Calculated properties

## monoclinic ordered W0.25Mo0.75Se0.75Te1.25 (Pm), V_Se⁰ center (next to 2 Mo and 1 W), 24-atom simulation cell
DFT-PBE results
DOS near EF (about ±0.4 eV): 0.370 states/eV per atom

## triclinic ordered Ga0.8Al0.2P0.2As0.8 (P1)
DFT-r2SCAN results
calculated maximum bandgap in the neighbourhood of the Fermi energy: 1.021 eV
calculated occupied-unoccupied gap: 1.021 eV

## monoclinic VSnS4 (C2/m), two-dimensional (2D) nanosheet, 2-layer slab
PW91 results
calculated band gap: 0.0 eV

## MgZnSe2 (P4/mmm)
optB88-vdW results
mean atomic volume: 21 Å³/atom